{"compound": "zinc-blende GeSi", "space_group": "F-43m", "system": "Rh on Ge's site", "method": "r2SCAN with HSE06 band edges", "remark": "less sure for a partly filled d or f shell; not converged with the cell's size", "transition level above valence band (0/-1) [eV]": 0.78, "transition level below conduction band (0/-1) [eV]": 0.31}
{"compound": "yttrium silicide YSi", "space_group": "Cmcm, #63", "system": "single Si self-diffusion hop by the vacancy mechanism, jump distance 2.5 Å, fractional displacement (0, -0.15, -0.5)", "method": "r2SCAN + a wind-force scattering model", "remark": "this method missed its lab check; not relaxed in its magnetic state; its sign is often wrong in transition metals", "electron-wind coefficient K, the wind's effective charge times the resistivity (negative if pushed along the electron flow) (current along the jump) [μΩ cm]": 30, "electron-wind coefficient K, the wind's effective charge times the resistivity (negative if pushed along the electron flow) (current along b) [μΩ cm]": -24, "electron-wind coefficient K, the wind's effective charge times the resistivity (negative if pushed along the electron flow) (current along c) [μΩ cm]": 67}
{"compound": "α-cristobalite SiO2(101) with 4.9 single silanols per nm²", "system": "ordered monolayer of the silanetriol C11H26O4Si (O-H* + R-Si(OH)3 → O-Si(OH)2R* + H2O, R = 11-hydroxyundecyl), 2.45 molecules per nm², 1 per cell", "method": "optB88-vdW on rev-vdW-DF2 geometries", "remark": "this kind of calculation missed its lab check; such changes were mostly too negative; the silanes aren't cross-linked", "change in work function on coating (the step in the vacuum level, with no band bending) [eV]": -0.63}
{"compound": "gas-phase reaction HfI4 + cyclo[CH2SiH2CH2SiH2] → Hf(CH2SiH2CH2SiH2I)I3", "system": "second reactant: a molecular model of a carbosilane ring of two Si; surface modeled: a low-k organosilicate", "method": "ωB97X-D3(BJ)", "remark": "the new group bends back onto the metal, which a surface may not allow; the bond is only partly broken in the product", "Hirshfeld charge on the Hf in the product [e]": 0.43, "Hirshfeld charge on the Si at the reaction site in the product [e]": 0.32}
{"compound": "the gas-phase ligand exchange CoCl2 + Al(CH3)3 → Co(CH3)Cl + Al(CH3)2Cl", "method": "collision-limit rate theory on ωB97M-V//ωB97X-D3(BJ)", "remark": "not checked against measurements; no saddle was found, and the real rate may be far lower; the pair may be trapped as a complex", "log10 of an upper bound on the rate constant in cm³ molecule⁻¹ s⁻¹ (100 °C, high-pressure limit)": -9.5, "log10 of an upper bound on the rate constant in cm³ molecule⁻¹ s⁻¹ (200 °C, high-pressure limit)": -9.5, "log10 of an upper bound on the rate constant in cm³ molecule⁻¹ s⁻¹ (300 °C, high-pressure limit)": -9.4, "log10 of an upper bound on the rate constant in cm³ molecule⁻¹ s⁻¹ (400 °C, high-pressure limit)": -9.4}
{"compound": "bridged organosilica glass (SiCOH) with 25% CH2 and 75% O bridges (simulated as Si32C16O48H32)", "system": "one HCl molecule, at the bottleneck of one simulation cell, centered 2.03 Å from the nearest atom of the unperturbed glass, shortest guest–host contact H···O 1.89 Å", "method": "r2SCAN+rVV10", "remark": "not checked against measurements; the glass is a bond-switching model; what the saddle joins is unconfirmed; the barrier is only a lower bound for its path", "barrier to permeation (highest point of the easiest path through the glass, relative to the free gas) [eV]": 0.22, "barrier to diffusion (highest point of the easiest path through the glass, relative to the lowest site) [eV]": 0.72, "zero-point correction to the barrier to permeation [eV]": 0.06}
{"compound": "amorphous InGaZnO4", "system": "O atom (bonded to 3 In and 1 Ga; 2.68 Å from the defect) at an O vacancy holding one H (charge -1; as H on metal; the missing O was bonded to 1 In and 3 Ga; nearest metals Ga at 2.0 Å, Ga at 2.2 Å, Ga at 2.5 Å, In at 2.5 Å and In at 2.9 Å)", "method": "HSE06 on r2SCAN geometries", "remark": "such values missed their lab check; a learned potential made the glass; metals trap two of the electrons, and in HSE06 such forms are almost never as stable as charge +1", "quadrupole coupling C_Q of ¹⁷O [MHz]": 2.55}
{"compound": "hydroxylated anatase TiO2(001), with 4.7 terminal OH per nm², after replacing 0.8 OH per nm² by Br", "system": "1.28 nm² cell", "method": "HSE06//r2SCAN+rVV10", "remark": "a rebuilt layer, which a real surface needn't reach", "highest occupied level of the slab's upper half (relative to vacuum) [eV]": -8.44, "lowest unoccupied level of the slab's upper half (relative to vacuum) [eV]": -5.11}
{"compound": "SiO2 on the polar faces of 4H-SiC", "system": "O atom (bonded to 1 Si at 1.53 Å; 0.0 Å from the defect's centre; 3.4 Å into the amorphous SiO2 from the interface at the Si face (0001) of 4H-SiC) at an O dangling bond (backed by one Si) (charge -1; 3.4 Å into the amorphous SiO2 from the interface at the Si face (0001) of 4H-SiC) in a stack", "method": "r2SCAN ΔSCF on HSE06 geometries", "remark": "atoms' shifts narrowly missed their lab check; one small model of the interface", "core-level O 1s binding-energy shift (relative to the mean line inside the amorphous SiO2 without the defect) [eV]": -5.20}
{"compound": "surface reaction HCl_ad → Cl_ad + H_ad on Rh(111) in the presence of 6.0 preadsorbed N per nm²", "system": "supercell area of 1.01 nm²", "method": "harmonic transition-state theory on rev-vdW-DF2", "remark": "this method missed its lab check on clean surfaces' barriers; the layer has a lower arrangement that the search missed; the layer rearranges into a lower form than its reference", "log10 of the forward rate constant in s⁻¹ (200 °C)": 13.0, "log10 of the forward rate constant in s⁻¹ (300 °C)": 13.1, "log10 of the forward rate constant in s⁻¹ (400 °C)": 13.1}
{"compound": "interstitial oxygen in amorphous indium zinc oxide (In:Zn = 2:1)", "system": "at a site where it rests at charge 0 as a peroxide ion, with O bonded to Zn at 1.96 Å, In at 2.20 Å, In at 2.56 Å, and O bonded to Zn at 2.03 Å, In at 2.23 Å", "method": "HISS", "remark": "a learned potential made the glass; not checked against measurements, and a related check on crystals missed; a single hole may be bound too weakly; one site in one model", "transition level below conduction band (0/-1) [eV]": 0.68, "transition level below conduction band (-1/-2) [eV]": 1.02, "transition level above valence band (0/-1) [eV]": 2.01, "transition level above valence band (-1/-2) [eV]": 1.67}
{"compound": "anatase polymorph of TiO2 doped substitutionally with 2 Sc (for Ti) and interstitially with 2 Li per 8 formula units", "system": "minimum-energy configuration among those examined, at zero applied stress", "method": "r2SCAN+rVV10", "remark": "this method missed its lab check; these methods wrongly put other TiO2 phases below rutile", "energy relative to the rutile phase [meV per formula unit]": -15.2}